Crystal  Symmetry  System  Theory  Remark  Result
rubidium gallium chromium oxide RbGaCr2O8  C2/m  missing O atom (v_O), 8j, frac. coords. 0.02 0.25 0.33, atomic μ fixed by the host's decomposition phases  r2SCAN with HSE06 band edges  further charges may be stable  defect formation enthalpy with the Fermi energy at midgap 1.81 eV
manganese palladium telluride MnPdTe4  C2/m  -  r2SCAN+rVV10  -  exfoliation energy 29.5 meV Å⁻²; exfoliation energy 137 meV/atom; monolayer density of states at the Fermi level 0.38 per eV per atom; Φ_monolayer 4.71 eV; monolayer thickness between outermost atomic centers 3.00 angstrom
ordered Mg0.5Zn0.5Se  Pmn21  missing Se atom (v_Se), Wyckoff position 2a at (0, 0.38, 0.26), chemical potentials most favourable to the defect  r2SCAN+rVV10 with HSE06 band edges  further charges may be stable  charge-state +2 formation energy (E_F at the VB maximum) -0.67 eV; charge-state +1 formation energy (E_F at the VB maximum) 1.18 eV; charge-state 0 formation energy (E_F at the VB maximum) 2.44 eV; charge-state -1 formation energy (E_F at the VB maximum) 5.20 eV; charge-state -2 formation energy (E_F at the VB maximum) 7.95 eV
In2Ag2SiS6 (110) surface  Cc  top layer S, then Si and, on the other side, top layer 2 Ag, then 2 S  r²SCAN  -  averaged surface energy E_surf 0.35 J/m2; mean tensile surface stress τ (in-plane average) -0.1 N/m